Calculated properties

the monoanion [TiCl(OH)3(H2O)2]⁻ in water solution (spin doublet, distorted octahedral coordination) was studied in B3LYP-D4/C-PCM with no outer waters, where its bond distance between Ti and Cl equals 2.474 Å, its minimum titanium–oxygen bond length to an OH ligand equals 1.914 Å, its largest Ti–O(hydroxido) bond distance equals 1.990 Å, its shortest Ti–OH2 bond length equals 2.265 Å and its longest Ti–O(aqua) distance equals 2.593 Å.